DFT results

Task: estimate the PET-OMAD-S (machine-learned potential) result for ScZr2Mg in I-4m2.
Answer: lowest optical phonon at the zone centre (negative if imaginary) 139.0 cm⁻¹

Task: estimate the HSE06 result for LaPd5Al2 in I4/mmm.
Answer: computed band gap 0.00 eV

Q: What does r²SCAN give for ordered In0.5Al0.5P0.25As0.75 in R3m (+1.12% shear, axes [1-100] and [11-20])?
A: The computed band gap is 1.17 eV.

Task: estimate the GGA-PBEsol result for TiV5Sb2 in P-4m2.
Answer: elastic constant C33 249.0 GPa, elastic constant C44 44.66 GPa, Poisson's ratio (Hill average) 0.358, longitudinal speed of sound in a polycrystal 5.756 km/s, transverse speed of sound in a polycrystal 2.703 km/s and elastic Debye temperature 368.4 K